Calculated properties

According to rev-vdW-DF2 on r²SCAN+rVV10 geometries, one He atom in amorphous MgAl2O4 network (at one cell's bottleneck, in a ring of 3 Al, 1 Mg and 4 O atoms, centred 1.67 Å from the nearest atom of the undisturbed glass, closest contact He to Al 2.06 Å) (remark: not checked against measurements; a learned potential made the glass) has a permeation energy barrier ΔE_perm (top of the easiest pathway through the glass, with the free gas as zero) of 1.45 eV and a percolation barrier for diffusion through the glass, measured from the deepest site of 1.22 eV.